First-principles data

Within GFN1-xTB (tight binding), 2H-WSSe is found to have an elastic constant C33 of 88.19 GPa and an elastic constant C44 of 15.04 GPa.